DFT results

Task: estimate the PET-MAD-S 1.6+D3(BJ) (machine-learned potential) result for AuScCl4 [C2/m] (remark: without LO-TO splitting).
Answer: ω_max(Γ) 322 cm⁻¹

Q: What does PBE give for CdZnGe2O6 [R3]?
A: The formation energy from the elements is -1.42 eV/atom.

Task: estimate the PBE result for NaCu7O4 [C2/m] (remark: doubtful).
Answer: direction-averaged hole mass mh (harmonic mean) 1.118 mₑ

Q: What does r2SCAN+D3(BJ) give for AuSbSe2 [P4mm]?
A: The mean Fermi speed is 9.994 10⁵ m/s.

Q: What does r2SCAN give for Hf4WSi5 [R-3m] (at 9 GPa)?
A: The density of states within about 0.2 eV of the Fermi energy is 0.235 states/eV per atom.

Task: estimate the PBEsol result for ordered GaTe0.25Se0.25S0.5 [Pm].
Answer: direction-averaged hole mass mh (harmonic mean) 0.673 mₑ

Q: What does MACE-MPA-0 (machine-learned potential) give for Mg2Zn3O5 [Imm2] (+3.6% biaxial strain in the (010) plane)?
A: The strain energy is 20.79 meV per atom and the avg. in-plane stress (+ = tension) is 7.259 GPa.

Task: estimate the PBEsol result for LaYAl2O6 [R32] (-3% biaxial strain in the (10-10) plane, other dimensions held).
Answer: avg. in-plane stress (+ = tension) -16.62 GPa

Task: estimate the PBE+U result for BaGdCuTe3 [Cmcm].
Answer: atomic volume 32.2 Å³/atom

Q: What does PBE give for cubic barium titanate [Pm-3m] (+2.4% biaxial strain in the (001) plane)?
A: The strain energy is 13.36 meV per atom and the avg. in-plane stress (+ = tension) is 6.558 GPa.

Task: estimate the PBE+D3(BJ) result for InAlTe3 [Cm].
Answer: density of states within about 0.2 eV of the Fermi energy 0.280 states/eV per atom

Task: estimate the LDA result for TiVGe2Si2 [F222] (+2.25% shear strain between [001] and [100]).
Answer: density of states within about 0.2 eV of the Fermi energy 0.356 states/eV per atom

Task: estimate the MACE-MPA-0 (machine-learned potential) result for ordered LuTa0.5Nb0.5O4 [P2] (remark: without LO-TO splitting).
Answer: ω_max(Γ) 777 cm⁻¹

Task: estimate the PBE result for NiAg [Cmmm].
Answer: net magnetization 0.15 μB per atom

Task: estimate the LDA result for a freestanding sheet of germanium selenide (remark: without LO-TO splitting).
Answer: ω_max(Γ) 238 cm⁻¹

Q: What does PBEsol give for ordered NaSbTe0.5Se1.5 [Pm]?
A: The frequency of the lowest Γ-point optical mode (negative values denote imaginary frequencies) is 44.96 cm⁻¹.